When the reaction O-H* + Mo(MeCp)(CO)2(NO) → O-Mo(CO)2(NO)* + MeCpH (Mo(MeCp)(CO)2(NO) = dicarbonyl(methylcyclopentadienyl)(nitrosyl)molybdenum) on methyl-functionalized amorphous SiO2 (model of SiOCH) with 2.8 Si-CH3/nm² and 1.4 OH/nm² (1.45 nm² slab cell, gas phase at 10 Pa) is calculated with transition-state theory on rev-vdW-DF2//r2SCAN+rVV10 (remark: this method missed its lab check on sticking probabilities; one patch of a glass that a learned potential made; the slab may have a lower form), the Arrhenius activation energy at 250 °C, relative to the adsorbed state is 1.21 eV, the log10 of the first-order rate constant for reaction of the adsorbed species, in s⁻¹, at 250 °C is 0.9, the common logarithm of the rate coefficient for the reverse process (per second) at 250 °C is 8.8 and the log10 of the reaction probability per impingement at T = 250 °C is -11.8.
When the reaction [C5H7O2]* + Ru(tmm)(CO)3 → [C5H7O2]Ru(tmm)(CO)2* + CO (Ru(tmm)(CO)3 = tricarbonyl(trimethylenemethane)ruthenium) at a full inhibitor layer of acetylacetone (enol) (bound by Hacac + OH* → C5H7O2* + H2O; 3.6 per nm²), less one molecule per cell, on amorphous Al2O3 surface bearing 7.2 OH groups per nm² (1.11 nm² slab cell, gas phase at 10 Pa) is calculated with transition-state theory on HSE06-D3(BJ)//r2SCAN+rVV10 (remark: not checked against measurements; an unconfirmed saddle; one patch of a glass that a learned potential made; the slab has a lower form; with estimated vibrations), the Arrhenius activation energy at 250 °C, relative to the adsorbed state is 1.86 eV, the log10 of the first-order rate constant for reaction of the adsorbed species, in s⁻¹, at 250 °C is -6.0, the common logarithm of the rate coefficient for the reverse process (per second) at 250 °C is 5.2 and the log10 of the reaction probability per impingement at T = 250 °C is -20.1.
We ran transition-state theory on r2SCAN+rVV10 on the reaction NH2* + BuSH → SBu* + NH3 (BuSH = butanethiol) on AlN(0001), with NH2 on three in four of the top Al atoms and NH3 on the rest (1.00 nm² cell, gas at 10 Pa) (remark: this method missed its lab check on sticking probabilities; the polar slab has an unscreened field; the saddle may be that of another motion) and found that its Arrhenius activation energy at 250 °C, relative to the adsorbed state is 2.03 eV, its log10 of the pre-exponential factor for the reaction from the adsorbed state in s⁻¹ at 250 °C is 13.0, its log10 of the first-order rate constant for reaction of the adsorbed species, in s⁻¹, at 250 °C is -6.6, its common logarithm of the rate coefficient for the reverse process (per second) at 250 °C is -3.0 and its log10 of the reaction probability per impingement at T = 250 °C is -19.4.
When the reaction SiCl4 → SiCl3* + Cl* on p(2×2) asymmetric-dimer structure of clean Si0.5Ge0.5(100) (1.22 nm² slab cell, gas phase at 10 Pa) is calculated with transition-state theory on optB88-vdW//r2SCAN+rVV10 (remark: r2SCAN+rVV10 missed its lab check on sticking probabilities; a lower path may exist; one random arrangement of the alloy; the saddle covers only part of the step; with estimated vibrations), the Arrhenius activation energy at 250 °C, relative to the adsorbed state is 0.47 eV, the log10 of the first-order rate constant for reaction of the adsorbed species, in s⁻¹, at 250 °C is 8.2, the common logarithm of the rate coefficient for the reverse process (per second) at 250 °C is -4.6 and the log10 of the reaction probability per impingement at T = 250 °C is -3.1.